Calculated properties

- Zr3RhCo2Ga3, (10-10)-oriented slab, about 12 Å thick, orientation given in the ordered crystal's axes, with nickel in place of the outermost cobalt: optB88-vdW electronic DOS in a window of about ±0.2 eV centered on the Fermi energy 0.776 states/eV per atom
- monoclinic Ca8PtIn2 (space group C2/m, #12), (001) surface plane, 20.2 Å slab: r2SCAN electronic DOS in a window of about ±0.2 eV centered on the Fermi energy 0.879 states/eV per atom
- tetragonal Mg3Y2 (space group P4/mmm, #123), (110) surface plane, 5.3 Å slab: PBEsol electronic DOS in a window of about ±0.2 eV centered on the Fermi energy 1.013 states/eV per atom
- tetragonal BaRhGe3 (space group I4mm, #107), (100) surface plane, 9.0 Å slab: r2SCAN+D3(BJ)-ATM electronic DOS in a window of about ±0.2 eV centered on the Fermi energy 0.604 states/eV per atom
- HfZrAg (space group P4/nmm), (100) surface, 7.7 Å film: HSE06 electronic DOS in a window of about ±0.2 eV centered on the Fermi energy 0.532 states/eV per atom
- Ta8Pd, (100)-oriented slab, thickness: approx. 10 Å: HSE06 electronic DOS in a window of about ±0.2 eV centered on the Fermi energy 0.713 states/eV per atom
- tetragonal Ag2CuSnTe4 (space group I-42m, #121): HISS electronic DOS in a window of about ±0.2 eV centered on the Fermi energy 0.394 states/eV per atom
- ThCr2Si2-type SrRh2As2, (101) surface plane, 7.6 Å slab: r2SCAN+SOC electronic DOS in a window of about ±0.2 eV centered on the Fermi energy 0.293 states/eV per atom
- monoclinic IrPt2S6 (space group C2/m, #12), isolated sheet, 2L: rev-vdW-DF2 electronic DOS in a window of about ±0.2 eV centered on the Fermi energy 0.462 states/eV per atom
- Zr3Fe2Cu, (110) film, about 9 Å thick: HSE06 electronic DOS in a window of about ±0.2 eV centered on the Fermi energy 0.552 states/eV per atom
- 4H-Ag (space group P63/mmc), (11-20) surface, 5.7 Å film: SCAN+rVV10 (remark: doubtful) electronic DOS in a window of about ±0.2 eV centered on the Fermi energy 0.435 states/eV per atom
- tetragonal HfZr4C4N (space group I4/mmm, #139), (001) surface plane, 11.6 Å slab: PBEsol electronic DOS in a window of about ±0.2 eV centered on the Fermi energy 0.189 states/eV per atom
- monoclinic Ti2Nb3N5 (space group C2/m, #12), (010) surface plane, 4.3 Å slab: HSE06 (remark: doubtful) electronic DOS in a window of about ±0.2 eV centered on the Fermi energy 0.387 states/eV per atom
- TiAlV2C4 (space group C2/m), (010) surface, 7.4 Å film: r2SCAN electronic DOS in a window of about ±0.2 eV centered on the Fermi energy 0.374 states/eV per atom
- cubic WMn2Si (space group Fm-3m, #225): r2SCAN+SOC (remark: doubtful) electronic DOS in a window of about ±0.2 eV centered on the Fermi energy 0.343 states/eV per atom
- tetragonal Mn3Fe4 (space group I4mm, #107), (100) surface plane, 4.9 Å slab: PBEsol (remark: doubtful) electronic DOS in a window of about ±0.2 eV centered on the Fermi energy 1.321 states/eV per atom, spin polarisation in the vicinity of the Fermi level -3.21 %, largest atomic spin magnetic moment 2.802 Bohr magnetons
- orthorhombic VNiGe (space group Pnma, #62), (010) surface plane, 3.6 Å slab: PBEsol electronic DOS in a window of about ±0.2 eV centered on the Fermi energy 0.852 states/eV per atom
- monoclinic Sr3In4Ge2 (space group C2/m, #12), (010) surface plane, 6.9 Å slab: PBEsol electronic DOS in a window of about ±0.2 eV centered on the Fermi energy 0.584 states/eV per atom
- rhombohedral Ti3Nb2Al2 (space group R-3m, #166), (0001) surface plane, 20.0 Å slab: PBEsol electronic DOS in a window of about ±0.2 eV centered on the Fermi energy 1.202 states/eV per atom
- orthorhombic BaRh2In5 (space group Immm, #71): LDA electronic DOS in a window of about ±0.2 eV centered on the Fermi energy 0.512 states/eV per atom
- tetragonal Mg3Ir2Ag (space group P4/mmm, #123), (110) surface plane, 6.7 Å slab: r2SCAN+rVV10 electronic DOS in a window of about ±0.2 eV centered on the Fermi energy 0.680 states/eV per atom
- tetragonal AgSnBi (space group I4mm, #107): r2SCAN electronic DOS in a window of about ±0.2 eV centered on the Fermi energy 0.451 states/eV per atom
- orthorhombic BaPtNiAl5 (space group Imm2, #44), (100) surface plane, 6.2 Å slab: HSE06 electronic DOS in a window of about ±0.2 eV centered on the Fermi energy 0.463 states/eV per atom
- rhombohedral Ta2Nb5 (space group R-3m, #166), (10-11) surface plane, 7.9 Å slab: PBEsol electronic DOS in a window of about ±0.2 eV centered on the Fermi energy 1.279 states/eV per atom
- orthorhombic BaMgAl2Si (space group Imm2, #44), (100) surface plane, 9.0 Å slab: r2SCAN electronic DOS in a window of about ±0.2 eV centered on the Fermi energy 0.301 states/eV per atom
- Ti3ZnAl2 (space group P4/mmm): LDA electronic DOS in a window of about ±0.2 eV centered on the Fermi energy 0.937 states/eV per atom
- Mg6Pd2Cu (space group P-3m1), (11-20) surface, 9.1 Å film: r2SCAN+SOC (remark: doubtful) electronic DOS in a window of about ±0.2 eV centered on the Fermi energy 0.377 states/eV per atom
- orthorhombic CrRu3 (space group Pmmn, #59): mBEEF electronic DOS in a window of about ±0.2 eV centered on the Fermi energy 0.973 states/eV per atom
- tetragonal RuRh2Pt (space group I-4m2, #119), (100) surface plane, 9.5 Å slab: HSE06 (remark: doubtful) electronic DOS in a window of about ±0.2 eV centered on the Fermi energy 0.985 states/eV per atom
- Ti4RhPd (space group P4/mmm), (101) surface, 11.6 Å film: BEEF-vdW electronic DOS in a window of about ±0.2 eV centered on the Fermi energy 0.909 states/eV per atom
- tetragonal Mg3Sc4Ru (space group P4/mmm, #123), (110) surface plane, 6.8 Å slab: PBEsol electronic DOS in a window of about ±0.2 eV centered on the Fermi energy 1.252 states/eV per atom
- Pt7Ag2 (space group P-31m), (0001) surface, 6.9 Å film: rev-vdW-DF2 (remark: doubtful) electronic DOS in a window of about ±0.2 eV centered on the Fermi energy 1.430 states/eV per atom